## beta-Ga₂O₃ (C2/m) containing 3.2×10²¹ niobium atoms per cubic centimeter in place of 8.33% of its gallium atoms, periodic array of neutral dopants, site beside 6 O, at the undoped r2SCAN lattice, site symmetry m, no spin-orbit coupling
HSE06 on r2SCAN geometries results
remark: not checked against measurements
computed mean energy of the second-lowest majority-spin impurity band in the gap (above the valence band edge): 4.30 eV
computed bottom of the second-lowest majority-spin impurity band in the gap (above the valence band edge): 4.18 eV
computed top of the second-lowest majority-spin impurity band in the gap (above the valence band edge): 4.36 eV
filling of the second-lowest majority-spin impurity band in the gap: 98 %
share on Nb of the second-lowest majority-spin impurity band in the gap: 80 %
projected weight on the niobium dopant's neighbours of the second-lowest majority-spin impurity band in the band gap: 11 %